ScNaI3 [No. 182] / r2SCAN+rVV10 / photon-energy span of the optically clear window above the lowest-lying plasmon mode 2.62 eV / width of the energy window where the principal components of Re ε differ in sign 0.87 eV / chroma C* 7 / lightness in CIE L*a*b* colour space 38 / redness (a*) -1 / b* -7
Ta2Si2N5 [No. 187] / r2SCAN+rVV10 / photon-energy span of the optically clear window above the lowest-lying plasmon mode 1.17 eV / width of the energy window where the principal components of Re ε differ in sign 0.55 eV / chroma C* 1 / lightness in CIE L*a*b* colour space 55 / redness (a*) 0.00 / b* -1
GaSrN [No. 129] / DFT-r2SCAN / photon-energy span of the optically clear window above the lowest-lying plasmon mode 0.00 eV / width of the energy window where the principal components of Re ε differ in sign 0.26 eV / chroma C* 14 / lightness in CIE L*a*b* colour space 59 / redness (a*) 10 / b* 10
TlSe [No. 225] / DFT-r2SCAN / photon-energy span of the optically clear window above the lowest-lying plasmon mode 0.00 eV / width of the energy window where the principal components of Re ε differ in sign 0.00 eV / chroma C* 9 / lightness in CIE L*a*b* colour space 83 / redness (a*) -8 / b* 4
Li2Ti3S6 [R-3] / r2SCAN+rVV10 / photon-energy span of the optically clear window above the lowest-lying plasmon mode 0.00 eV / width of the energy window where the principal components of Re ε differ in sign 0.43 eV / chroma C* 20 / lightness in CIE L*a*b* colour space 63 / redness (a*) 0.00 / b* 20
CaAl2TaN4 [P-3m1] / r2SCAN+rVV10 / photon-energy span of the optically clear window above the lowest-lying plasmon mode 1.00 eV / width of the energy window where the principal components of Re ε differ in sign 1.40 eV / chroma C* 16 / lightness in CIE L*a*b* colour space 43 / redness (a*) -3 / b* -15
Cu3LiS8 [No. 12] / DFT-r2SCAN / photon-energy span of the optically clear window above the lowest-lying plasmon mode 0.39 eV / width of the energy window where the principal components of Re ε differ in sign 0.03 eV / chroma C* 42 / lightness in CIE L*a*b* colour space 52 / redness (a*) 40 / b* 12
NbTiSr2O5S [No. 99] / DFT-r2SCAN / photon-energy span of the optically clear window above the lowest-lying plasmon mode 1.71 eV / width of the energy window where the principal components of Re ε differ in sign 0.00 eV / chroma C* 13 / lightness in CIE L*a*b* colour space 36 / redness (a*) 2 / b* -13
IrCaN [No. 123] / r2SCAN+rVV10 / photon-energy span of the optically clear window above the lowest-lying plasmon mode 0.00 eV / width of the energy window where the principal components of Re ε differ in sign 0.00 eV / chroma C* 4 / lightness in CIE L*a*b* colour space 79 / redness (a*) 1 / b* 3
Ca2P [No. 166] / r2SCAN+rVV10 / photon-energy span of the optically clear window above the lowest-lying plasmon mode 0.24 eV / width of the energy window where the principal components of Re ε differ in sign 0.30 eV / chroma C* 16 / lightness in CIE L*a*b* colour space 63 / redness (a*) -15 / b* 4
Th2BiN2 [No. 139] / r2SCAN+rVV10 / photon-energy span of the optically clear window above the lowest-lying plasmon mode 0.09 eV / width of the energy window where the principal components of Re ε differ in sign 1.31 eV / chroma C* 15 / lightness in CIE L*a*b* colour space 53 / redness (a*) -3 / b* -15
AuLiSb [No. 216] / DFT-r2SCAN / photon-energy span of the optically clear window above the lowest-lying plasmon mode 0.00 eV / width of the energy window where the principal components of Re ε differ in sign 0.00 eV / chroma C* 55 / lightness in CIE L*a*b* colour space 76 / redness (a*) 14 / b* 53